{"compound": "L10 CoPt", "space_group": "P4/mmm", "system": "neutral Co vacancy", "method": "r2SCAN with the RPA's correction", "Co vacancy formation energy with RPA correction [eV]": 1.64}